- amorphous LaAlO3, reaction La-O + H2 → La-H + H-O of one molecule with one La-O bond, at one 2.79 Å bond picked for a low transition state, with the attacked La bonded to 6 O, and the leaving O to 4 La at angles of 87°, 127° and 130° to the bond: r²SCAN+rVV10 (remark: a learned potential made the glass; the attacked bond doesn't fully break) ΔE_ZPE at the TS (vs. free gas + empty glass) 0.14 eV
- amorphous phase of GeO₂, reaction Ge-O + HBr → Ge-Br + H-O of one molecule with one Ge-O bond, attack at the Ge of one GeO4 unit, 1.76 Å bond taken as typical, leaving O shared by 2 Ge with a bridging angle of 116°: r²SCAN+rVV10 (remark: a learned potential made the glass; the highest of 2 saddles; rough, as the saddle's unstable mode wasn't resolved; the attacked bond doesn't fully break) ΔE_ZPE at the TS (vs. free gas + empty glass) 0.13 eV
- amorphous phase of CaMgSi₂O₆, reaction Si-O + HF → Si-F + H-O of one molecule with one Si-O bond, for one 1.6 Å Si–O bond chosen for a low-energy transition state, attacked Si bonded to 4 O, leaving O bonded to 1 Si and 2 Ca at 94° and 134° to that bond: r²SCAN+rVV10 (remark: a learned potential made the glass; other bonds change too; rough, as the saddle's unstable mode wasn't resolved; the attacked bond doesn't fully break) ΔE_ZPE at the TS (vs. free gas + empty glass) 0.09 eV
- fluorinated bixbyite Y₂O₃(111), F areal density 3.1 × 10¹⁴ cm⁻², ligand transfer F* + TiCl4 → Cl* + TiFCl3, which hands Cl to a top Y atom (originally bonded to 3 O and 3 F), 1.94 nm^2 surface supercell: r²SCAN+rVV10 (remark: the saddle covers only part of the step) ZPE(TS) − ZPE(separated reactants) -0.01 eV
- silicon (100)-(2×1) with a single fluorine on each dimer atom, etch step (*Si)SiF3 + Cl(g) → *Si• + SiClF3(g) (Cl• breaking the last Si-Si back bond; once the site has reacted with 2 F2), 1.18 nm^2 surface supercell: r²SCAN+rVV10 (remark: without the halogen atom's spin-orbit coupling) ZPE(TS) − ZPE(separated reactants) 0.00 eV, zero-point correction to the adsorption energy before reaction 0.01 eV, ZPE(separated products) − ZPE(separated reactants) 0.01 eV
- amorphous Al2SiO5, reaction Si-O + H2 → Si-H + H-O of one molecule with one Si-O bond, at one 1.61 Å bond picked as typical, with the attacked Si bonded to 4 O, and the leaving O to 2 Si at an angle of 144° to the bond: r²SCAN+rVV10 (remark: a learned potential made the glass; other bonds change too) ΔE_ZPE at the TS (vs. free gas + empty glass) 0.13 eV
- diamond (111) (H-terminated apart from the reacting site), reaction PH3(g) → PH2* + H* (dissociative adsorption) at two neighbouring top atoms (bare C and bare C), periodic surface cell, 0.88 nm²: r²SCAN+rVV10 (remark: a structure isn't fully relaxed; its electronic state is in doubt) zero-point correction to ETS, with the separated reactants as the zero of energy 0.00 eV, zero-point energy correction to the adsorption energy before reaction 0.04 eV, zero-point vibrational contribution to the energy of reaction, with the separated reactants as the zero of energy and the product as the final state 0.23 eV
- amorphous phase of TiO₂, reaction Ti-O + HCl → Ti-Cl + H-O of one molecule with one Ti-O bond, one bond chosen for a low-lying TS, d(Ti–O) = 1.92 Å, ∠Ti–O–Ti = 101° and 131° from this bond, 5 O on the attacked Ti, 3 Ti on the leaving O: r²SCAN+rVV10 (remark: a learned potential made the glass; the attacked bond doesn't fully break) ΔE_ZPE at the TS (vs. free gas + empty glass) 0.02 eV